First-principles data

C8 Si5 Ti3 (P3m1) by PBEsol -> G$_{Hill}$ 81.77 GPa, modulus of elasticity (Hill average) 215.4 GPa, second-order elastic constant C$_{11}$ 374.6 GPa, second-order elastic constant C$_{12}$ 115.8 GPa